According to PET-MAD-S 1.6 (machine-learned potential), Ba2ZrPbO6 (Fm-3m) (-0.5% uniaxial strain along [111]) has an energy difference ΔE with respect to the unstrained lattice of 0.243 meV per atom and a uniaxial stress (tension positive) of -1.003 GPa.
According to HSE12s, RbTlCuAuI4 (C2) (-0.5% uniaxial strain along [100]) has an energy difference ΔE with respect to the unstrained lattice of 0.023 meV per atom and a uniaxial stress (tension positive) of -0.067 GPa.
At the PET-OMat-S (machine-learned potential) level, BaZrF6 (Cmme) (-1.5% biaxial strain in the (001) plane) shows an energy difference ΔE with respect to the unstrained lattice of 2.283 meV per atom and a mean in-plane stress (negative in compression) of -1.498 GPa.
According to rVV10, LuBrI2 (P21/m) (+0.75% biaxial strain in the (010) plane) has an energy difference ΔE with respect to the unstrained lattice of 0.233 meV per atom and a mean in-plane stress (negative in compression) of 0.196 GPa.
According to DFT-PBEsol, CsMg4PAs2 (P4/mmm) (-2% biaxial strain in the (100) plane) has an energy difference ΔE with respect to the unstrained lattice of 4.631 meV per atom and a mean in-plane stress (negative in compression) of -1.497 GPa.
At the BEEF-vdW level, MgCdS2 (P3m1) (-1% uniaxial strain along [1-100]) shows an energy difference ΔE with respect to the unstrained lattice of 0.446 meV per atom and a uniaxial stress (tension positive) of -0.500 GPa.
At the DFT-PBEsol level, orthorhombic lanthanum lutetium oxide (+2% biaxial strain in the (001) plane, other dimensions held) shows an energy difference ΔE with respect to the unstrained lattice of 11.73 meV per atom and a mean in-plane stress (negative in compression) of 6.253 GPa.
According to DFT (LDA), CsKNaSb (P-3m1) (-3% uniaxial strain along [11-20]) has an energy difference ΔE with respect to the unstrained lattice of 3.145 meV per atom and a uniaxial stress (tension positive) of -0.903 GPa.
At the vdW-DF-cx level, Mg2SeTe (R3m) (-3.6% biaxial strain in the (0001) plane) shows an energy difference ΔE with respect to the unstrained lattice of 18.31 meV per atom and a mean in-plane stress (negative in compression) of -2.733 GPa.
At the DFT (r2SCAN) level, CuAu-ordered CuInS2 (P-4m2) (+0.5% biaxial strain in the (001) plane) shows an energy difference ΔE with respect to the unstrained lattice of 0.267 meV per atom and a mean in-plane stress (negative in compression) of 0.398 GPa.
According to PET-OMAD-S+D3(BJ) (machine-learned potential), RuIn3 (P42/mnm) (-1% biaxial strain in the (110) plane) has an energy difference ΔE with respect to the unstrained lattice of 2.567 meV per atom and a mean in-plane stress (negative in compression) of -1.953 GPa.
According to GFN1-xTB (tight binding), alpha-Ti (P63/mmc) (+1.5% biaxial strain in the (10-10) plane) has an energy difference ΔE with respect to the unstrained lattice of 7.619 meV per atom and a mean in-plane stress (negative in compression) of 3.390 GPa.
According to PET-MAD-S 1.6 (machine-learned potential), Ga3AlN4 (P3m1) (-2.4% biaxial strain in the (0001) plane) has an energy difference ΔE with respect to the unstrained lattice of 18.39 meV per atom and a mean in-plane stress (negative in compression) of -11.46 GPa.
According to DFT-PBEsol, Rb2ZnGeSe4 (I-42m) (-1% biaxial strain in the (100) plane) has an energy difference ΔE with respect to the unstrained lattice of 1.084 meV per atom and a mean in-plane stress (negative in compression) of -0.644 GPa.
According to DFT (r2SCAN), CaZrN2 (R-3m) (+1% biaxial strain in the (0001) plane) has an energy difference ΔE with respect to the unstrained lattice of 3.523 meV per atom and a mean in-plane stress (negative in compression) of 4.258 GPa.
At the r2SCAN+D4 level, Ba4As2HBr (R-3m) (-1.5% biaxial strain in the (0001) plane) shows an energy difference ΔE with respect to the unstrained lattice of 2.335 meV per atom and a mean in-plane stress (negative in compression) of -0.720 GPa.